DFT results

With r2SCAN+rVV10, we obtain for the (11-20) surface of FePt2Ni2 in R3m (5.3 Å film) a density of states within about 0.2 eV of the Fermi level of 0.742 states/eV per atom, a spin polarisation near the Fermi level of -50.70 % and a largest spin moment on one atom of 3.270 μB.

Calculations on Al6Sr in P4/mmm, No. 123 with DFT-PBEsol yield a density of states within about 0.4 eV of the Fermi level of 0.316 states/eV per atom.

Calculations on a Ta dopant on a Np site in neptunium disilicide in C2/c, No. 15 (1 in every 8 substituted) with optPBE-vdW yield a density of states within about 0.4 eV of the Fermi level of 1.496 states/eV per atom, a spin polarisation near the Fermi level of 8.35 %, a net spin moment of the cell of 3.89 μB and a largest spin moment on one atom of 3.526 μB.

Calculations on the (110) face of Co2NbMg in P4/mmm, No. 123 (slab thickness = 4.3 Å) with DFT-PBEsol yield a work function of 4.14 eV.

With PET-OMat-S (machine-learned potential), we obtain for WMoTa4O12 in C2/m, No. 12 a highest zone-centre vibration of the computed cell of 651.3 cm⁻¹.

With DFT (r2SCAN), we obtain for a neutral Ag-on-Al antisite (next to 4 Ag, 4 Al and 4 Mn) in Al3AgMn2 in P4/mmm, No. 123 (supercell of 24 atoms) a mean outward shift of the defect site's first shell of neighbours of 0.031 Å and a largest shift of a host atom of 0.058 Å.

Calculations on a (100) film of CoSn2 (about 13 Å thick, with Zr for the outermost Sn) with HSE12s yield a work function of 3.04 eV.

With r2SCAN0, we obtain for NiRhF6 in R-3 a calculated widest gap near the Fermi level of 3.387 eV, a calculated gap between filled and empty levels of 3.387 eV and a largest spin moment on one atom of 1.833 μB.

Calculations on Ag5Pt4 in I4/mmm, No. 139 with TM yield a density of states within about 0.2 eV of the Fermi level of 0.618 states/eV per atom.

Calculations on a Zn dopant on a Pt site (site 2 of 4) in Pt9NbZr2 in P4/mmm, No. 123 (1 in every 18 substituted) with DFT-PBEsol yield a substitution energy of 1.73 eV.

Calculations on a Ru dopant on a Si site (site 1 of 3) in β′-Mg9Si5 (1 in every 10 substituted) with r2SCAN+D3(BJ) yield a density of states within about 0.4 eV of the Fermi level of 0.288 states/eV per atom.

With DFT (LDA), we obtain for HgK2Cl4 in C2/m, No. 12 a mean electron mass of 0.44 m_e.

Calculations on the (100) surface of BaSnNb2O8 in C2/m (13.5 Å film) with hybrid DFT (HSE06) yield a calculated band gap of 2.85 eV.

Calculations on Zr substituting for Np in NpAl3 in Pm-3m (1 in 8) with optPBE-vdW (remark: doubtful: the moment doesn't fit the electron count, so bands are partly filled on this k-mesh) yield a net spin moment of the cell of 4.771 μB and a largest spin moment on one atom of 3.809 μB.

With DFT (r2SCAN), we obtain for a neutral Ge-on-Rh antisite (site 2 of 3) in Rh4MgSr2Ge3 in P-4m2, No. 115 (30-atom supercell, referenced to the pure elements) a defect formation energy of 2.01 eV.

Calculations on the (11-20) face of AlAu2Ca in R-3m, No. 166 (slab thickness = 4.5 Å) with DFT-PBEsol (remark: doubtful) yield a density of states within about 0.2 eV of the Fermi level of 0.317 states/eV per atom.

Calculations on Ni2Fe in P-3m1, No. 164 with OFR2 yield a density of states within about 0.4 eV of the Fermi level of 0.985 states/eV per atom, a spin polarisation near the Fermi level of -55.91 % and a largest spin moment on one atom of 2.618 μB.

With DFT (r2SCAN), we obtain for a Pt dopant on a vanadium site in α-VSr2O4 (1 in every 5 substituted) a lattice constant a of 3.831 Å, a lattice constant c of 12.66 Å, a mean distance from the doped site to its 6 nearest neighbours of 1.998 Å and a change in volume per atom of 1.569 %.

With r2SCAN+rVV10, we obtain for the (010) face of Al3Cu2NiHfSc2 in Amm2, No. 38 (slab thickness = 6.0 Å) a surface energy of 2.09 J/m2.

Calculations on Sc3SiSe in P21/m, No. 11 with PET-MAD-S 1.6 (machine-learned potential) yield a lowest optical phonon at the zone centre (negative if imaginary) of 90.38 cm⁻¹.

Calculations on a sheet of PdSnSe4 in C2/m (2 layers) with DFT (r2SCAN) yield an ionization energy of 5.85 eV.

With DFT (r2SCAN), we obtain for Y3Se2 in R-3m, No. 166 a density of states within about 0.2 eV of the Fermi level of 0.831 states/eV per atom.

With DFT (r2SCAN), we obtain for the (100) face of Al8Ag in I4/mmm, No. 139 (slab thickness = 12.8 Å) a mean distance to the nearest neighbour of 2.793 Å, a distance between the film's outermost nuclei of 11.28 Å and a shortest distance between two atoms of 2.758 Å.

With GAM, we obtain for a neutral Li interstitial in In3Al2N3As2 in Cm (30-atom cell, from the pure elements) (remark: doubtful: it includes the strain energy of another functional's geometry) a defect formation energy of 0.88 eV.

Calculations on the (010) face of Sn2PbTe3 in Immm, No. 71 (slab thickness = 15.9 Å) with hybrid DFT (HSE06) yield an ionization energy of 4.40 eV.

Calculations on the (010) face of Al5Cu2NiIr2 in Amm2, No. 38 (slab thickness = 8.3 Å) with DFT-PBEsol yield a work function of 4.78 eV.

Calculations on PbCuAsO4 in P-1, No. 2 with hybrid DFT (HSE06) yield a calculated smallest direct gap of 3.407 eV.

Calculations on a slab model of the (100) surface of Au3SbBi2 (~14 Å slab cut parallel to {11-20} of the hexagonal parent structure, with Pb occupying the outermost Bi sites) with hybrid DFT (HSE06) yield a calculated band gap of 0.00 eV.

With DFT (r2SCAN), we obtain for Pd7Ge in Fm-3m, No. 225 a lattice constant a of 7.810 Å.

With DFT (r2SCAN), we obtain for the (100) face of AlGa2MgCa in I-4m2, No. 119 (slab thickness = 10.6 Å) a work function of 3.96 eV.

Calculations on PtSn3S8 in R-3m, No. 166 with r2SCAN50 yield a calculated widest gap near the Fermi level of 4.197 eV and a calculated gap between filled and empty levels of 4.197 eV.

With r2SCAN+D3(BJ)-ATM, we obtain for the (001) surface of Ta2Pd in P4/nmm (9.3 Å film) a density of states within about 0.2 eV of the Fermi level of 1.067 states/eV per atom.